Relaxed structures from a DFT study of the aqueous cleavage of the Ge-Si bond of GeH2(SiH3)-SiH3 (a cluster model of SiGe) by water; no further explicit waters

They can include metastable forms and fragments. Learned potentials proposed many of the starting structures.

The reactants' complex (1 Ge, 10 H, 1 O and 2 Si atoms, singlet), relaxed in B3LYP-D4 in a continuum of water:
14
pbc="F F F"
Si -1.119 -1.672 -0.6
Ge 1.01 -0.606 -0.392
Si 0.87 1.716 -0.942
O -0.784 0.707 2.79
H -1.056 -3.094 -0.17
H -2.118 -0.965 0.245
H -1.579 -1.624 -2.013
H 2.038 -1.302 -1.311
H 1.516 -0.756 1.062
H -0.161 2.375 -0.099
H 0.487 1.88 -2.369
H 2.171 2.399 -0.721
H 0.04 0.259 2.541
H -1.316 0.683 1.98

The products' complex (1 Ge, 10 H, 1 O and 2 Si atoms, singlet), relaxed in B3LYP-D4 in a continuum of water:
14
pbc="F F F"
Si -1.982 0.224 -0.192
Ge -0.514 -1.338 -1.268
Si 1.831 1.401 0.976
O 0.104 -2.527 -0.012
H -1.336 0.752 1.037
H -2.284 1.354 -1.108
H -3.249 -0.453 0.185
H -1.222 -2.266 -2.271
H 0.716 -0.674 -1.921
H 3.286 1.654 0.832
H 1.119 1.899 -0.226
H 1.321 2.101 2.18
H 1.595 -0.057 1.115
H 0.615 -2.069 0.674
